(10-14)-oriented V<sub>5</sub>Os<sub>3</sub>B<sub>12</sub> surface (P-6m2) | r2SCAN meta-GGA | surface formation energy 2.87 J/m2
(10-10)-oriented Nb<sub>4</sub>V<sub>3</sub>Mn<sub>11</sub> surface (P-3m1) | r2SCAN meta-GGA | surface formation energy 2.13 J/m2
(101)-oriented Zr<sub>3</sub>NbFe<sub>8</sub> surface (P-4m2) | r2SCAN+rVV10 | surface formation energy 2.73 J/m2
AgGaS2 (P63/mmc), (11-21) surface | r2SCAN meta-GGA (remark: perhaps lowered by a distortion) | surface formation energy 0.26 J/m2
(100)-oriented niobium dioxide surface (P2<sub>1</sub>/c) | r2SCAN meta-GGA | surface formation energy 1.21 J/m2
(012)-oriented caesium germanium iodide surface (P2<sub>1</sub>2<sub>1</sub>2<sub>1</sub>) | r2SCAN meta-GGA | surface formation energy 0.09 J/m2
(114)-oriented TiAl3-type TaPt<sub>3</sub> surface | r2SCAN meta-GGA | surface formation energy 2.35 J/m2
(1-10)-oriented Tl<sub>2</sub>Sb<sub>2</sub>SeS<sub>3</sub> surface (P-1) | r2SCAN meta-GGA | surface formation energy 0.12 J/m2
(112)-oriented Fe<sub>4</sub>Pt<sub>3</sub>Ga surface (I4/mmm) | r2SCAN meta-GGA | surface formation energy 2.00 J/m2
(102)-oriented phosphorus pentabromide surface (P4/nmm) | r2SCAN+rVV10 (remark: perhaps lowered by a distortion) | surface formation energy 0.13 J/m2
BaCoO2 (C2), (001) surface | r2SCAN meta-GGA | surface formation energy 0.75 J/m2
(0001)-oriented NiCoMnMo<sub>4</sub>B<sub>7</sub>N<sub>7</sub>Se<sub>2</sub>S<sub>6</sub>Cl<sub>6</sub> surface (P-3) | r2SCAN+rVV10 | surface formation energy 0.11 J/m2